DFT results

## LaAlO3/LaAlxSc1−xO3 (x = 0.75) grown on BiAl0.75Sc0.25O3(001)
a dielectric-dependent hybrid+SOC results
valence band offset (LaAlO3 relative to LaAl0.75Sc0.25O3): 0.0587 eV
calculated band gap Eg of LaAlO3: 5.51 eV
calculated band gap Eg of LaAl0.75Sc0.25O3: 5.83 eV

## Al0.5625Ga0.4375N/In0.125Al0.875N on In0.125Al0.875N(0001)
HSE06+SOC results
remark: this method failed a lab check: barrier for holes
valence band offset (Al0.5625Ga0.4375N relative to In0.125Al0.875N): 0.0899 eV

## SrHfO3/La0.5Y0.5Sc0.25In0.75O3 on SrHfO3(001)
a dielectric-dependent hybrid+SOC results
valence band offset (SrHfO3 relative to La0.5Y0.5Sc0.25In0.75O3): -0.594 eV
calculated band gap Eg of SrHfO3: 6.44 eV
calculated band gap Eg of La0.5Y0.5Sc0.25In0.75O3: 5.34 eV

## GaN/In0.1875Al0.1875Ga0.625N grown on GaN(10−10)
HSE06+SOC results
remark: this method failed a lab check: barrier for holes
valence band offset (GaN relative to In0.1875Al0.1875Ga0.625N): 0.00593 eV

## LaScO3/La0.5Y0.5ScO3 on LaScO3(001)
a dielectric-dependent hybrid+SOC results
valence band offset (LaScO3 relative to La0.5Y0.5ScO3): -0.0324 eV
calculated band gap Eg of LaScO3: 6.17 eV
calculated band gap Eg of La0.5Y0.5ScO3: 6.18 eV

## Al0.875Ga0.125N/Al0.4375Ga0.5625N on AlN(10−10)
HSE06+SOC results
remark: this method failed a lab check: barrier for holes
valence band offset (Al0.875Ga0.125N relative to Al0.4375Ga0.5625N): -0.410 eV

## InxGa1−xN (x = 0.0625)/AlN grown on GaN(0001)
HSE06+SOC results
remark: this method failed a lab check: barrier for holes
valence band offset (In0.0625Ga0.9375N relative to AlN): 0.574 eV

## In0.1875Al0.625Ga0.1875N/AlxGa1−xN (x = 0.625) grown on Al0.625Ga0.375N(10−10)
HSE06+SOC results
remark: this method failed a lab check: barrier for holes
valence band offset (In0.1875Al0.625Ga0.1875N relative to Al0.625Ga0.375N): 0.243 eV

## Al0.0625Ga0.9375As/Ge on AlAs(110)
HSE06+SOC results
valence band offset (Al0.0625Ga0.9375As relative to Ge): -0.628 eV
calculated band gap Eg of Al0.0625Ga0.9375As: 1.34 eV
calculated band gap Eg of Ge: 0.670 eV

## LaGaO3/LaAl0.75Y0.25O3 on NdGaO3(001)
a dielectric-dependent hybrid+SOC results
valence band offset (LaGaO3 relative to LaAl0.75Y0.25O3): -0.142 eV
calculated band gap Eg of LaGaO3: 5.95 eV
calculated band gap Eg of LaAl0.75Y0.25O3: 6.23 eV

## ZnO/Mg0.125Cd0.1875Zn0.6875O grown on ZnO(10−10)
HSE06+SOC results
remark: this method failed a lab check: barrier for holes
valence band offset (ZnO relative to Mg0.125Cd0.1875Zn0.6875O): 0.0501 eV

## In0.5625Ga0.4375Sb/In0.5Ga0.5Sb on In0.0625Ga0.9375Sb(001)
HSE06+SOC results
valence band offset (In0.5625Ga0.4375Sb relative to In0.5Ga0.5Sb): 0.0222 eV
calculated band gap Eg of In0.5625Ga0.4375Sb: 0.251 eV
calculated band gap Eg of In0.5Ga0.5Sb: 0.320 eV

## Ge/ZnS0.125Se0.625Te0.25 grown on Ge(110)
HSE06+SOC results
valence band offset (Ge relative to ZnS0.125Se0.625Te0.25): 1.15 eV
calculated band gap Eg of Ge: 0.716 eV
calculated band gap Eg of ZnS0.125Se0.625Te0.25: 1.96 eV

## InxGa1−xN (x = 0.3125)/In0.0625Al0.125Ga0.8125N grown on ZnO(10−10)
HSE06+SOC results
remark: this method failed a lab check: barrier for holes
valence band offset (In0.3125Ga0.6875N relative to In0.0625Al0.125Ga0.8125N): 0.285 eV

## BaHfxGe1−xO3 (x = 0.5)/BaSnxTi1−xO3 (x = 0.5) grown on Ba0.5Pb0.5Sn0.5Ti0.5O3(001)
a dielectric-dependent hybrid+SOC results
valence band offset (BaHf0.5Ge0.5O3 relative to BaSn0.5Ti0.5O3): -0.0588 eV
calculated band gap Eg of BaHf0.5Ge0.5O3: 6.33 eV
calculated band gap Eg of BaSn0.5Ti0.5O3: 4.89 eV

## SrZrxSn1−xO3 (x = 0.25)/Ba0.5Ca0.5Hf0.75Ge0.25O3 grown on Ba0.5Ca0.5Hf0.75Ge0.25O3(001)
a dielectric-dependent hybrid+SOC results
valence band offset (SrZr0.25Sn0.75O3 relative to Ba0.5Ca0.5Hf0.75Ge0.25O3): -0.209 eV
calculated band gap Eg of SrZr0.25Sn0.75O3: 5.49 eV
calculated band gap Eg of Ba0.5Ca0.5Hf0.75Ge0.25O3: 6.20 eV

## β-AlIn0.25Ga0.75O3/β-Al0.5Ga1.5O3 on β-Al0.75Ga1.25O3(−201)
a dielectric-dependent hybrid+SOC results
remark: this method failed a lab check: barrier for holes
valence band offset (β-AlIn0.25Ga0.75O3 relative to β-Al0.5Ga1.5O3): 0.0348 eV

## In0.5625Al0.3125Ga0.125P/Ge grown on Ge(110)
HSE06+SOC results
valence band offset (In0.5625Al0.3125Ga0.125P relative to Ge): -1.16 eV
calculated band gap Eg of In0.5625Al0.3125Ga0.125P: 2.11 eV
calculated band gap Eg of Ge: 0.716 eV

## Al0.1875Ga0.8125N/GaN on Al0.8125Ga0.1875N(0001)
HSE06+SOC results
remark: this method failed a lab check: barrier for holes
valence band offset (Al0.1875Ga0.8125N relative to GaN): -0.148 eV

## ZnO/Mg0.25Cd0.125Zn0.625O on ZnO(0001)
HSE06+SOC results
remark: this method failed a lab check: barrier for holes
valence band offset (ZnO relative to Mg0.25Cd0.125Zn0.625O): 0.214 eV

## Hg0.25Cd0.6875Mg0.0625Te/InP1−xSbx (x = 0.875) grown on InSb(110)
HSE06+SOC results
remark: a layer has next to no gap
valence band offset (Hg0.25Cd0.6875Mg0.0625Te relative to InP0.125Sb0.875): -0.524 eV
calculated band gap Eg of Hg0.25Cd0.6875Mg0.0625Te: 0.887 eV
calculated band gap Eg of InP0.125Sb0.875: -0.0930 eV

## LaAlxSc1−xO3 (x = 0.5)/SrHfxSn1−xO3 (x = 0.25) grown on Ba0.5Pb0.5Zr0.5Ge0.5O3(001)
a dielectric-dependent hybrid+SOC results
valence band offset (LaAl0.5Sc0.5O3 relative to SrHf0.25Sn0.75O3): 0.612 eV
calculated band gap Eg of LaAl0.5Sc0.5O3: 6.21 eV
calculated band gap Eg of SrHf0.25Sn0.75O3: 5.40 eV

## β-(AlxGa1−x)2O3 (x = 0.75)/β-Ga2O3 grown on β-AlGaO3(010)
a dielectric-dependent hybrid+SOC results
remark: this method failed a lab check: barrier for holes
valence band offset (β-Al1.5Ga0.5O3 relative to β-Ga2O3): -0.145 eV

## β-Al1.5Ga0.5O3/β-Al1.5In0.25Ga0.25O3 on β-AlGaO3(−201)
a dielectric-dependent hybrid+SOC results
remark: this method failed a lab check: barrier for holes
valence band offset (β-Al1.5Ga0.5O3 relative to β-Al1.5In0.25Ga0.25O3): -0.289 eV